When a Ga atom (neighbours O at 1.84 and 1.92 Å; H at 1.63 Å; nearest metal In at 2.88 Å; 1.63 Å from the defect) with the most spin in its sphere at an O vacancy holding one H (charge 0; as H on metal; the missing O was bonded to 3 In and 1 Ga; nearest metals Ga at 1.7 Å, In at 2.2 Å, In at 2.7 Å, In at 2.8 Å and Ga at 3.5 Å) in amorphous In-Ga oxide (In:Ga = 1:1) is calculated with r2SCAN meta-GGA (remark: not checked against measurements; a learned potential made the glass; this method's Ga and In couplings were 30 to 70% too small in two measured radicals; the isotropic part lacks core polarization; this form is never the stable one in HSE06), the a_iso for ⁶⁹Ga is 2178 MHz, the gallium-69 principal hyperfine value of least magnitude is 2098 MHz, the principal ⁶⁹Ga HFCC (middle in magnitude) is 2105 MHz and the largest-magnitude principal value of the ⁶⁹Ga hyperfine tensor is 2330 MHz.
When a Ga atom (neighbours O at 1.78, 1.83 and 1.90 Å; nearest metal Ga at 3.19 Å; 1.88 Å from the defect) at an O vacancy (charge +1; the missing O was bonded to 3 Ga; nearest metals Ga at 1.9 Å, Ga at 2.0 Å, Ga at 2.4 Å, Ga at 2.9 Å and In at 3.7 Å) in amorphous indium gallium oxide with an atomic In:Ga ratio of 1:5 is calculated with r2SCAN meta-GGA (remark: not checked against measurements; a learned potential made the glass; this method's Ga and In couplings were 30 to 70% too small in two measured radicals; the isotropic part lacks core polarization; this form is never the stable one in HSE06), the a_iso for ⁶⁹Ga is 637 MHz, the gallium-69 principal hyperfine value of least magnitude is 597 MHz, the principal ⁶⁹Ga HFCC (middle in magnitude) is 600 MHz and the largest-magnitude principal value of the ⁶⁹Ga hyperfine tensor is 714 MHz.
When a Ga atom (neighbours O at 1.86, 1.90, 1.91 and 2.17 Å; nearest metal Zn at 2.82 Å; 1.83 Å from the defect) at an O vacancy with one H 2.4 Å away (charge 0; as H on metal; the missing O was bonded to 1 Ga and 2 Zn; the metals nearest to the vacant site are Zn at 1.6 Å, Ga at 1.8 Å, Ga at 2.7 Å, Zn at 2.9 Å and Zn at 3.4 Å) in amorphous In-Ga-Zn-O (In:Ga:Zn = 1:3:6) is calculated with r2SCAN meta-GGA (remark: not checked against measurements; a learned potential made the glass; this method's Ga and In couplings were 30 to 70% too small in two measured radicals; the isotropic part lacks core polarization; this form is never the stable one in HSE06), the a_iso for ⁶⁹Ga is 1045 MHz, the gallium-69 principal hyperfine value of least magnitude is 1006 MHz, the principal ⁶⁹Ga HFCC (middle in magnitude) is 1008 MHz and the largest-magnitude principal value of the ⁶⁹Ga hyperfine tensor is 1122 MHz.
When a Ga atom (neighbours O at 1.81, 1.82, 1.86 and 1.88 Å; nearest metal Ga at 2.76 Å; 7.75 Å from the defect) at an O vacancy holding one H (charge 0; as H on metal; the missing O was bonded to 2 Ga and 1 Zn; nearest metals Ga at 1.8 Å, Ga at 1.8 Å, Zn at 2.2 Å, Ga at 3.0 Å and Zn at 3.1 Å) in amorphous gallium zinc oxide with an atomic Ga:Zn ratio of 2:1 is calculated with HSE06 on r²SCAN geometries (remark: not checked against measurements; a learned potential made the glass; this method's Ga and In couplings were 30 to 70% too small in two measured radicals; the isotropic part lacks core polarization; this form is never the stable one in HSE06), the a_iso for ⁶⁹Ga is 28.8 MHz, the gallium-69 principal hyperfine value of least magnitude is 27.5 MHz, the principal ⁶⁹Ga HFCC (middle in magnitude) is 27.8 MHz and the largest-magnitude principal value of the ⁶⁹Ga hyperfine tensor is 30.9 MHz.
When a Ga atom (neighbours O at 1.88, 1.93 and 1.94 Å; H at 1.54 Å; nearest metal Ga at 2.76 Å; 1.54 Å from the defect) at an O vacancy holding one H (charge 0; as H on metal; the missing O was bonded to 3 Ga; nearest metals Ga at 1.6 Å, Ga at 1.8 Å, Ga at 2.3 Å, Ga at 3.3 Å and Ga at 3.7 Å) in Ga₂O₃ in the amorphous phase is calculated with HSE06 on r²SCAN geometries (remark: not checked against measurements; a learned potential made the glass; this method's Ga and In couplings were 30 to 70% too small in two measured radicals; the isotropic part lacks core polarization; this form is never the stable one in HSE06), the a_iso for ⁶⁹Ga is -95.0 MHz, the gallium-69 principal hyperfine value of least magnitude is -57.0 MHz, the principal ⁶⁹Ga HFCC (middle in magnitude) is -112 MHz and the largest-magnitude principal value of the ⁶⁹Ga hyperfine tensor is -115 MHz.
We ran LAK on r²SCAN geometries on a Ga atom (neighbours O at 1.81, 1.82, 1.86 and 1.88 Å; nearest metal Zn at 2.87 Å; 4.73 Å from the defect) at an O vacancy holding one H (charge 0; as H on metal; the missing O was bonded to 1 Ga and 2 Zn; nearest metals Ga at 1.8 Å, Zn at 1.9 Å, Zn at 1.9 Å, Zn at 3.2 Å and Zn at 3.3 Å) in amorphous gallium zinc oxide with an atomic Ga:Zn ratio of 1:5 (remark: not checked against measurements; a learned potential made the glass; it may ionize in a larger cell; the isotropic part lacks core polarization; this form is never the stable one in HSE06) and found that its a_iso for ⁶⁹Ga is 39.9 MHz, its gallium-69 principal hyperfine value of least magnitude is 38.1 MHz, its principal ⁶⁹Ga HFCC (middle in magnitude) is 38.5 MHz and its largest-magnitude principal value of the ⁶⁹Ga hyperfine tensor is 43.2 MHz.
We ran LAK on r²SCAN geometries on a Ga atom (neighbours O at 1.83, 1.87 and 1.88 Å; H at 1.61 Å; nearest metal In at 3.01 Å; 1.61 Å from the defect) at an O vacancy holding one H (charge 0; as H on metal; the missing O was bonded to 2 Ga and 1 Zn; nearest metals Ga at 1.7 Å, Zn at 1.9 Å, Ga at 2.3 Å, Zn at 3.0 Å and In at 3.4 Å) in amorphous In-Ga-Zn-O (In:Ga:Zn = 2:1:2) (remark: not checked against measurements; a learned potential made the glass; it may ionize in a larger cell; the isotropic part lacks core polarization; this form is never the stable one in HSE06) and found that its a_iso for ⁶⁹Ga is -43.6 MHz, its gallium-69 principal hyperfine value of least magnitude is -29.5 MHz, its principal ⁶⁹Ga HFCC (middle in magnitude) is -50.0 MHz and its largest-magnitude principal value of the ⁶⁹Ga hyperfine tensor is -51.3 MHz.
When a Ga atom (neighbours O at 1.88, 1.91, 1.91, 1.98 and 2.01 Å; nearest metal Zn at 2.83 Å; 4.62 Å from the defect) at an O vacancy (charge +1; the missing O was bonded to 3 Ga and 1 Zn; nearest metals Ga at 1.7 Å, Ga at 1.9 Å, Ga at 2.3 Å, Zn at 2.4 Å and Ga at 3.1 Å) in amorphous gallium zinc oxide with an atomic Ga:Zn ratio of 1:2 is calculated with LAK on r²SCAN geometries (remark: not checked against measurements; a learned potential made the glass; the isotropic part lacks core polarization; this form is never the stable one in HSE06), the a_iso for ⁶⁹Ga is 39.3 MHz, the gallium-69 principal hyperfine value of least magnitude is 35.8 MHz, the principal ⁶⁹Ga HFCC (middle in magnitude) is 36.7 MHz and the largest-magnitude principal value of the ⁶⁹Ga hyperfine tensor is 45.4 MHz.
We ran HSE06 on r²SCAN geometries on a Ga atom (neighbours O at 1.87, 1.89 and 1.92 Å; H at 1.81 Å; nearest metal Ga at 2.62 Å; 1.58 Å from the defect) at an O vacancy holding one H (charge 0; as H on metal; the missing O was bonded to 2 Ga and 1 Zn; nearest metals Ga at 1.6 Å, Ga at 1.9 Å, Zn at 2.3 Å, Ga at 3.0 Å and Ga at 3.3 Å) in amorphous gallium zinc oxide with an atomic Ga:Zn ratio of 5:1 (remark: not checked against measurements; a learned potential made the glass; this method's Ga and In couplings were 30 to 70% too small in two measured radicals; the isotropic part lacks core polarization; this form is never the stable one in HSE06) and found that its a_iso for ⁶⁹Ga is 576 MHz, its gallium-69 principal hyperfine value of least magnitude is 533 MHz, its principal ⁶⁹Ga HFCC (middle in magnitude) is 542 MHz and its largest-magnitude principal value of the ⁶⁹Ga hyperfine tensor is 654 MHz.
When a Ga atom (neighbours O at 1.86, 1.90, 1.92, 1.97 and 2.19 Å; nearest metal Ga at 2.75 Å; 4.51 Å from the defect) at an O vacancy holding one H (charge 0; as H on metal; the missing O was bonded to 2 Ga and 1 Zn; nearest metals Ga at 1.7 Å, Ga at 1.8 Å, Zn at 2.0 Å, Zn at 3.8 Å and In at 3.8 Å) in InGaZnO₄ in the amorphous phase is calculated with LAK on r²SCAN geometries (remark: not checked against measurements; a learned potential made the glass; it may ionize in a larger cell; the isotropic part lacks core polarization; this form is never the stable one in HSE06), the a_iso for ⁶⁹Ga is 37.8 MHz, the gallium-69 principal hyperfine value of least magnitude is 35.9 MHz, the principal ⁶⁹Ga HFCC (middle in magnitude) is 36.2 MHz and the largest-magnitude principal value of the ⁶⁹Ga hyperfine tensor is 41.2 MHz.
When a Ga atom (neighbours O at 1.82, 1.83, 1.83 and 1.98 Å; nearest metal Ga at 3.00 Å; 4.38 Å from the defect) at an O vacancy with one H 3.2 Å away (charge 0; as H on metal; the missing O was bonded to 2 Ga and 1 Zn; the metals nearest to the vacant site are Ga at 1.6 Å, Zn at 1.7 Å, Zn at 2.6 Å, Ga at 3.1 Å and Ga at 3.2 Å) in amorphous gallium zinc oxide with an atomic Ga:Zn ratio of 1:1 is calculated with LAK on r²SCAN geometries (remark: not checked against measurements; a learned potential made the glass; the isotropic part lacks core polarization; this form is never the stable one in HSE06), the a_iso for ⁶⁹Ga is 21.5 MHz, the gallium-69 principal hyperfine value of least magnitude is 19.9 MHz, the principal ⁶⁹Ga HFCC (middle in magnitude) is 20.0 MHz and the largest-magnitude principal value of the ⁶⁹Ga hyperfine tensor is 24.7 MHz.